transition-state theory on ωB97M-V//r2SCAN+rVV10 run on methylated amorphous SiO2 (a model of SiOCH), with 2.8 Si-CH3 and 1.4 OH per nm², 2,2,6,6-tetramethyl-3,5-heptanedione (enol) adsorbed, 1.45 nm² cell (remark: not checked against measurements; one patch of a glass that a learned potential made; the slab may have a lower form) finished: Arrhenius desorption activation energy of the intact molecule at 250 °C = 1.04 eV, log10(k_des/s⁻¹) for molecular desorption at 150 °C = 6.5, log10(k_des/s⁻¹) for molecular desorption at 250 °C = 8.8, log10(k_des/s⁻¹) for molecular desorption at 350 °C = 10.4, log10(k_des/s⁻¹) for molecular desorption at 450 °C = 11.6